[r²SCAN+rVV10] pristine β-Ga2O3(010), Cl atom (bonded to 2 Ga of the surface) of reacted MoO2Cl2 (split into ClMoO2 (on Ga and O) and Cl (on Ga)), θ = 0.73 nm⁻² (remark: the surface is metastable, as it has a lower form; other products may be lower): minimum adsorbate–substrate bond length d(Cl–Ga) = 2.29 Å, length of the longest bond from chlorine to surface gallium = 2.41 Å, height h above the top non-H atom of the adsorbate-free slab = 1.6 Å